Simulation summary

Interstitial Ru in HfO2 (Pca21) (in the lowest form on its migration path) was studied in r2SCAN meta-GGA (remark: a rival form or path lies close; not checked against measurements), where its ΔV_rel (q = +1, EF = EV) equals 17.2 Å^3 and its V_rel (q = +1, EF = CBM) equals 18.9 Å^3.